[r2SCAN+rVV10] Y(SH)2Cl in P21/m: ρ = 2.88 g cm⁻³, decomposition energy (negative if stable) = 10 meV per atom, crystal binding energy relative to isolated atoms = 4.10 eV per atom
[r2SCAN+rVV10] LuAl7Si16O40(O2)4 in P1: ρ = 2.97 g cm⁻³, decomposition energy (negative if stable) = 107 meV per atom, crystal binding energy relative to isolated atoms = 6.30 eV per atom